DFT results

Q: What does r²SCAN+rVV10 give for BaCaMnSe3 (Cmcm)?
A: The magnetic moment is 0.00 μB per atom.

Q: What does r²SCAN+rVV10 give for Tl2YUS4 (P2/m)?
A: The magnetic moment is 0.00 μB per atom.

Task: estimate the r²SCAN result for VWCr2 (F-43m).
Answer: magnetic moment 0.00 μB per atom

Q: What does r²SCAN give for Rb2NaRuF6 (Fm-3m)?
A: The magnetic moment is 0.00 μB per atom.